Ga₅BAsSb₅ (Pmm2) by PET-OMat-S (machine-learned potential) → bulk modulus 52 GPa
LuSbO4 (P21212) by SevenNet-0+D3(BJ) (machine-learned potential) → bulk modulus 159 GPa
W₂PbBaO₈ (I-4) by PET-MAD-S 1.6 (machine-learned potential) → bulk modulus 68 GPa
NbTa₃Hf₂C₆ (Cm) by MACE-MPA-0 (machine-learned potential) → bulk modulus 333 GPa
LiSbSe₂ (Cm) by PET-OMAD-S+D3(BJ) (machine-learned potential) (remark: doubtful: the cell is unstable against strain in DFT) → bulk modulus 50 GPa
Rh by DFT (PBEsol) → bulk modulus 298 GPa; vs lab value: bulk modulus = 270.4 GPa (300 K)
PbTlI₃ (Pm-3m) by MS2 → bulk modulus 18 GPa
Al₂GaP₂As (Cm) by SevenNet-0 (machine-learned potential) → bulk modulus 77 GPa
CaSrSn2O6 (P4/mmm) by rigid-ion Morse (force field) → bulk modulus 157 GPa
NiMoP₂ (P-3m1) by PET-OMat-S (machine-learned potential) → bulk modulus 187 GPa
rock-salt LaAs by RPBE → bulk modulus 61 GPa; vs lab value: bulk modulus = 92 GPa
Nb₂SrBaO₆ (P4/mmm) by SevenNet-l3i5 (machine-learned potential) → bulk modulus 169 GPa
Rb₂SbNbO₆ (Fm-3m) by DFT (PBEsol) → bulk modulus 174 GPa
ScSbSTe₂ (Pm) by MACE-MPA-0 (machine-learned potential) → bulk modulus 23 GPa
RbAu (Pm-3m) by r2SCAN+rVV10 → bulk modulus 19 GPa
HfTaNbC3 (P-3m1), P-3m1 order with 33% unlike pairs by PET-OMat-S (machine-learned potential) → bulk modulus 275 GPa